| Formula | Space group | System | Method | Remark | Excess energy with respect to bulk at 0 K [eV atom⁻¹] | Excess energy normalized by the nominal surface area at 0 K [J/m^2] |
|---|---|---|---|---|---|---|
| orthorhombic AlCu<sub>3</sub> | Pmmn, no. 59 | free-standing 0.76 nm diameter [100] nanowire, 16 atoms per axial period (Al<sub>4</sub>Cu<sub>12</sub>), setting with b longer than a | PBEsol on rescaled r²SCAN geometries | not checked against measurements | 0.726 | 1.86 |
| cubic tantalum mononitride (TaN) | Fm-3m, no. 225 | free-standing 0.66 nm thick (100) film, 3-layer slab | RPBE on rescaled r²SCAN geometries | not checked against measurements | 0.221 | 1.08 |
| hexagonal titanium (Ti) | P6<sub>3</sub>/mmc, no. 194 | free-standing 5.1 nm thick (0001) film, 22-layer slab | PBEsol on rescaled r²SCAN geometries | not checked against measurements | 0.090 | 2.17 |